According to PBEsol ΔSCF on r²SCAN+rVV10 geometries, a surface Ga atom (bonded to H and 3 N; 0.2 Å above the adsorbate-free surface's top heavy atom) beside reacted SiH4 (split into SiH3 (on N) and H (on Ga)) on bare, unpassivated (10-10) GaN (coverage 1.01 × 10¹⁴ cm⁻²) (remark: its lab check passed, but had no case like this; other products may be lower) has a Ga 2p3/2 binding energy shift relative to the substrate peak of 0.43 eV.
According to r²SCAN ΔSCF on r²SCAN+rVV10 geometries, a surface Ga atom (bonded to 4 O, and to O of the adsorbate; 1.9 Å below the adsorbate-free surface's top heavy atom) beside the adsorbed product of the step OH* + EtOH → OEt* + H2O on hydroxylated β-Ga2O3(010) at a terminal OH coverage of 5.8 nm⁻² and a bridging OH coverage of 5.8 nm⁻² (coverage 0.73 × 10¹⁴ cm⁻²) (remark: its lab check passed, but had no case like this; the product may have lower forms) has a Ga 2p3/2 binding energy shift relative to the substrate peak of 0.08 eV, a Ga 2p3/2 initial-state shift vs. the substrate line of -0.03 eV and a final-state term of ΔEB(Ga 2p3/2) relative to the substrate peak of 0.11 eV.